the gas-phase ion-pair formation e⁻ + PtF2 → PtF⁺ + F⁻ + e⁻ by B2GP-PLYP-D3(BJ)//ωB97X-D3(BJ) (remark: not checked against measurements; a ground state's spin is unsure) -> thermochemical reaction threshold ΔE(0 K) 11.05 eV
gaseous SiHClBrI⁻, doublet, anion of: bromochloroiodosilane by ωB97X-D3(BJ) -> ZPE 0.309 eV, lowest harmonic vibrational frequency 69 1/cm, highest harmonic vibrational frequency 2186 1/cm
unsupported (100) nanosheet comprising 6 cationic layers of orthorhombic Pca21-ZrO2, polarization axis c, lattice free to relax in plane, areas based on the as-cleaved geometry, adsorbate-free by r²SCAN+rVV10 (remark: not checked against measurements; the film left that phase as it relaxed, and what it became depends on the search) -> lower principal in-plane strain from the bulk's lattice (positive if tensile) -5.77 %, higher principal in-plane strain from the bulk's lattice (positive if tensile) 7.14 %, energy gained by relaxing the in-plane lattice 107.5 meV per cation
PH3* → PH2* + H* on Co/Si-terminated CoSi(100) by r²SCAN+rVV10//rev-vdW-DF2 (remark: the same calculation in rev-vdW-DF2 missed its lab check; the saddle is mainly another motion than the bond's breaking; the slab's lower magnetic state isn't used) -> energy barrier for the surface reaction from the adsorbed initial state 0.91 eV, apparent activation energy relative to the gas-phase reactant -0.94 eV
SiO2(101) (α-cristobalite, single SiOH: 4.9 nm⁻²), Si atom (in C6H14NSi; bonded to N and 2 C, and to O of the surface) of the adsorbed product of the step O-H* + SiMe3(NC4H8) → O-SiMe2(NC4H8)* + CH4, surface concentration Γ = 0.61 nm⁻² by r²SCAN on r²SCAN+rVV10 geometries (remark: the product may have lower forms) -> atoms-in-molecules (AIM) charge on Si in the ground state 2.97 e, q_Bader(Si) with the core hole (hole charge included) 2.50 e, gain in QTAIM electron population of the adsorbate due to the core hole (exaggerates the charge transfer) 0.21
brookite TiO2(010) (Pbca, free-standing slab, 8 cation layers), indexing cell: 9.2 × 5.4 × 5.1 Å, adsorbates: none by r²SCAN+rVV10 (remark: this method missed its lab check) -> Δd_1,2/d_bulk (cation layers counted from the surface, average of both surfaces) -0.9 %, Δd_2,3/d_bulk (cation layers counted from the surface, average of both surfaces) 0.1 %, Δd_3,4/d_bulk (cation layers counted from the surface, average of both surfaces) 0.0 %, Δd_4,5/d_bulk (cation layers counted from the surface, average of both surfaces) 0.0 %
gas-phase reaction Al(CH3CH(CH3)O)(CH3)2 + cyclo[CH2SiH2CH2SiH2] → Al(CH2SiH2CH2SiH2CH3)(CH3CH(CH3)O)(CH3), second reactant: a molecular model of a carbosilane ring of two Si; surface modeled: a low-k organosilicate by transition-state theory with Eckart tunneling on PW6B95-D3(BJ)//ωB97X-D3(BJ) (remark: not checked against measurements; another of the model's groups binds in the highest saddle, which may lie too low) -> base-10 logarithm of the limiting high-pressure rate constant k_∞ in cm³ molecule⁻¹ s⁻¹ at 100 °C -28.8, base-10 logarithm of the limiting high-pressure rate constant k_∞ in cm³ molecule⁻¹ s⁻¹ at 200 °C -26.2, base-10 logarithm of the limiting high-pressure rate constant k_∞ in cm³ molecule⁻¹ s⁻¹ at 300 °C -24.5, base-10 logarithm of the limiting high-pressure rate constant k_∞ in cm³ molecule⁻¹ s⁻¹ at 400 °C -23.2
thermal ALD of Rh on Rh(211) from RhCp(CO)2, then HCOOH, doses: 10 Pa for 2 s then 100 Pa for 10 s, with 5 s purges by a mean-field microkinetic model on rev-vdW-DF2 (worse than guessing on published processes) (remark: this model missed its lab check; every site acts as a step edge in the model; the precursor already loosens a ligand as it lands; the model has no sink for the precursor's carbon, so any that stays limits growth; no growth of Rh, with solid C favoured; that may be false, as this functional puts deposition too far uphill) -> net areal density of Rh atoms added per cycle at 100 °C 0.00 atoms/nm², net areal density of Rh atoms added per cycle at 200 °C 0.00 atoms/nm²
Si–O bond-breaking reaction of water with Si(OH)F2-OSiH3 (a cluster mimicking SiO2) promoted by H2PO4⁻(aq), with 3 extra explicit water molecules and 1 M etchant, via an associative route by r²SCAN-D4/SMD//B3LYP-D4 (remark: this method missed its lab check) -> ΔG(TS4) vs. separated reactants (Si–O cleavage, 25 °C) 31.2 kJ/mol, ΔG(separated reactants → product complex) at 25 °C -3.2 kJ/mol
a-InGaZnO (In:Ga:Zn = 1:1:4), Zn atom (bonded to 3 O; to 4 O without the defect; 2.56 Å from the defect) at an O vacancy holding one H (charge +1; as H on metal; the missing O was bonded to 1 Ga and 3 Zn; nearest metals Ga at 1.7 Å, Zn at 1.9 Å, Zn at 2.5 Å, Zn at 2.6 Å and Zn at 3.2 Å) by HSE06 on r²SCAN geometries (remark: such values missed their lab check; a learned potential made the glass; includes a lasting rearrangement of the glass) -> C_Q(⁶⁷Zn) 58.1 MHz
surface step NH3* + I* → NH2* + HI* on the Al/Ir-terminated (110) face of IrAl by harmonic transition-state theory on r²SCAN+rVV10//rev-vdW-DF2 (remark: the same calculation in rev-vdW-DF2 missed its lab check on barriers) -> log10 of the forward rate constant in site⁻¹ s⁻¹ at 200 °C and unit coverages -6.0, log10 of the forward rate constant in site⁻¹ s⁻¹ at 300 °C and unit coverages -2.9, log10 of the forward rate constant in site⁻¹ s⁻¹ at 400 °C and unit coverages -0.7, log10 of the backward rate constant in site⁻¹ s⁻¹ at 300 °C and unit coverages 11.6
BaAu2Sn2 intermetallic (space group P4/nmm, #129), after r2SCAN structural relaxation by PBEsol + Boltzmann transport with a constant relaxation time (remark: the same calculation in r2SCAN missed its lab check on Hall coefficients for a constant mean free path; so anisotropic that a polycrystal's value can lie far from the mean) -> ordinary low-field Hall coefficient R_H for B ∥ a at 295 K (negative for electrons) 5.96 ×10⁻¹⁰ m³/C, normal Hall coefficient at 295 K in a weak magnetic field parallel to c (negative for n-type conduction) -1.93 ×10⁻¹⁰ m³/C, low-field ordinary Hall constant at 295 K, averaged over field directions (positive if hole-like) 3.33 ×10⁻¹⁰ m³/C